crystal	symmetry	system	theory	remark	result	measured
Mg₈ZnIr₇F₄₈	No. 148	-	r2SCAN	-	volumetric mass density 5.26 g/cm3; energy above the convex hull of competing phases 32 meV per atom; crystal binding energy relative to isolated atoms 4.17 eV/atom; DOS(EF) 0.47 per eV per atom	-
Cd₈Si₈Sb₁₅Te	No. 5	-	PBEsol	-	magnetic moment per atom 0.00 μB/atom	-
Mn2Ni5Ge	P4/mmm	-	r2SCAN	-	enthalpy of formation -0.25 eV/atom	-
Cu₃NbTe₂Se₂	No. 35	-	r2SCAN+rVV10	-	enthalpy of formation -0.45 eV/atom	-
RbV₃O₈	No. 11	-	r2SCAN	-	magnetic moment per atom 0.00 μB/atom	-
ZnInAsTe	No. 160	-	evGW0 from r2SCAN	-	lowest direct quasiparticle bandgap at the evGW₀ level 1.11 eV	-
CaSnSe₂	No. 166	-	r2SCAN	-	modulus of rigidity 31 GPa; Young's modulus of elasticity 77 GPa	-
Zr4Al3Ge	Pmm2	(001) surface, slab: large	r2SCAN	-	r²SCAN ΔE_ads(H) -0.63 eV	-
ErIrSn	No. 189	-	r2SCAN	-	modulus of rigidity 48 GPa; Young's modulus of elasticity 129 GPa	-
Sr8Pd23TaO32	Imm2	-	r2SCAN	-	modulus of rigidity 65 GPa; Young's modulus of elasticity 174 GPa	-
Lu₂MnS₄	No. 227	-	r2SCAN	-	volumetric mass density 5.44 g/cm3; energy above the convex hull of competing phases -5 meV per atom; crystal binding energy relative to isolated atoms 5.35 eV/atom	density = 5.44 g/cm³ (spinel)
CaPdSn₂ (021) surface	No. 63	-	r2SCAN	-	workfunction 3.22 eV	-
PrTh₃As₄	No. 65	-	r2SCAN+rVV10	-	bulk modulus K 100 GPa	-
NbMo	No. 227	-	r2SCAN	-	magnetic moment per atom 0.00 μB/atom	-
SbSi₃₁O₆₄	No. 5	-	r2SCAN	-	cell volume per atom 14.6 Å³ per atom	-
La5N4F	Immm	-	r2SCAN	-	volumetric mass density 6.94 g/cm3; energy above the convex hull of competing phases 30 meV per atom; crystal binding energy relative to isolated atoms 5.82 eV/atom; DOS(EF) 0.25 per eV per atom	-
Sc₂Rh₅ZnB₂	No. 127	-	r2SCAN	-	cell volume per atom 13.1 Å³ per atom	-
chalcostibite CuSbS₂ (013) surface	-	-	r2SCAN+rVV10	-	surface energy per unit area 0.45 J m-2	-
CsMoN₂	No. 57	-	r2SCAN	-	magnetic moment per atom 0.00 μB/atom	-
Li₂CuSn	No. 216	-	r2SCAN+rVV10	-	magnetic moment per atom 0.00 μB/atom	-
In₅P₃Te₃ (100) surface	No. 25	-	r2SCAN	-	r2SCAN molecular adsorption energy of H₂ -0.07 eV	-
Bi₃GaO₆	No. 36	-	HSE06	-	n-type Fermi surface complexity factor Nv*K* from HSE06 1.2; effective mass m* of electrons along the axis of smallest mass from the HSE06 hybrid functional 0.60 m0; me* (HSE06, heaviest direction) 2.85 m0; minimum vertical separation between the two lowest conduction bands near the CBM (HSE06) 0.31 eV; assured n-type complexity factor calculated with the HSE06 hybrid functional 1.2; assured DOS mass md* for electrons from HSE06 1.22 m0	-
YRh₂Ge₂ (001) surface	No. 139	-	PBEsol	-	workfunction 2.95 eV	-
Fe₃Al₂Ge	No. 194	-	r2SCAN	-	maximum on-site magnetic moment 2.31 Bohr magnetons; magnetization 0.00 T; magnitude of the spin polarization at the Fermi level 0.00 %; min(E_non-FM) − EFM -54 meV per magnetic atom	-
SrHf₃N₄ (0001) surface	No. 194	another cut	r2SCAN	-	surface energy per unit area 1.84 J m-2	-
MgHgTe₂	No. 160	-	r2SCAN	-	volumetric mass density 5.77 g/cm3; energy above the convex hull of competing phases 11 meV per atom; crystal binding energy relative to isolated atoms 2.30 eV/atom	-
Ta₂FeAl₃ (202̄1) surface	No. 194	-	r2SCAN	-	surface energy per unit area 2.21 J m-2	-
KBiGeS₄	No. 14	-	HSE06	-	calculated VBM–CBM gap 2.75 eV	-
CeCuZnP₂	No. 156	-	r2SCAN	the magnetic order is undecided	maximum on-site magnetic moment 0.97 Bohr magnetons; magnetization 0.00 T; magnitude of the spin polarization at the Fermi level 0.00 %	-
Lu₂ZrO₅	No. 2	-	r2SCAN	-	volumetric mass density 8.35 g/cm3; energy above the convex hull of competing phases 14 meV per atom; crystal binding energy relative to isolated atoms 7.39 eV/atom	-
monoclinic AlNbO4	C2/m	-	r2SCAN+rVV10	-	volumetric mass density 4.36 g/cm3; energy above the convex hull of competing phases 6 meV per atom; crystal binding energy relative to isolated atoms 6.76 eV/atom	-
MoNi₃	No. 59	-	r2SCAN+rVV10	-	bulk modulus K 263 GPa	-